DFT results

* bare Ge(100), with buckled dimers (p(2×2)), reaction ZnEt2 → ZnEt* + Et* (dissociative adsorption), 1.28 nm² cell: r²SCAN+rVV10 (remark: this method missed its lab check on barriers; no saddle was found; the barrier from the intact adsorbed state is unknown) ΔE‡ (from the start of the path) 0.00 eV
* low-cristobalite SiO2(101) carrying 4.9 single silanol (≡Si–OH) sites per nm², etch step (*O)3SiBr + HCl(g) → (*O)2SiBrCl + *OH (HCl breaking the Si-O back bond), lateral cell size: 1.63 nm²: HSE06-D3(BJ)//r²SCAN+rVV10 with a ωB97M-V cluster correction (remark: r2SCAN+rVV10 missed its lab check on barriers) activation energy from the adsorbed state 1.88 eV